Calculated properties

## half-Heusler LiZnSb
r²SCAN results
bulk modulus: 47 GPa

## CuPS [Pnma, #62]
r²SCAN results
bulk modulus: 89 GPa

## Ti6IrP2 [P-62m, #189]
r²SCAN results
bulk modulus: 156 GPa

## Ca(NH2SO3)2·4H2O [C2/c, #15]
r2SCAN+rVV10 results
bulk modulus: 33 GPa

## Rb3ZnNi2F9 [P-3m1, #164]
r2SCAN+U results
bulk modulus: 85 GPa

## La2FeN3 [Immm, #71]
r²SCAN results
bulk modulus: 156 GPa

## TaNb2Ru [F-43m]
r²SCAN results
bulk modulus: 225 GPa

## ordered Ba0.8Ca0.2Zn [P4/mmm, #123]
r²SCAN results
bulk modulus: 24 GPa

## CrNbS5 [P21/m]
r2SCAN+rVV10 results
bulk modulus: 43 GPa

## Sr2Rh4CuSb3 [P-4m2, #115]
r²SCAN results
bulk modulus: 108 GPa

## MoNi2Si2 [P4/mbm, #127]
r²SCAN results
bulk modulus: 233 GPa

## YRuPtSi2 [I-4m2, #119]
r²SCAN results
bulk modulus: 171 GPa

## Y2AgIn [Fm-3m, #225]
r²SCAN results
bulk modulus: 68 GPa

## CaScIn2 [P4/mmm, #123]
r²SCAN results
bulk modulus: 54 GPa

## PrMoO4Br [P-1, #2]
r²SCAN results
bulk modulus: 52 GPa

## La4IrAg [F-43m, #216]
r²SCAN results
bulk modulus: 51 GPa

## TiTaMo2 [P4/mmm, #123]
r²SCAN results
bulk modulus: 209 GPa

## C5H5BrN2 [P21/c, #14]
r2SCAN+rVV10 results
bulk modulus: 12 GPa

## Nb6MoIr [Amm2, #38]
r²SCAN results
bulk modulus: 215 GPa

## WCr2Si6 [C222, #21]
r²SCAN results
bulk modulus: 220 GPa

## LiFe(SeO3)2 [I-42d, #122]
r2SCAN+U results
bulk modulus: 45 GPa

## AgCu2GeF8 [P-1]
r²SCAN results
bulk modulus: 41 GPa

## BaCu2Ge [P63/mmc]
r²SCAN results
bulk modulus: 59 GPa

## CsSO3F [P21/c, #14]
r²SCAN results
bulk modulus: 18 GPa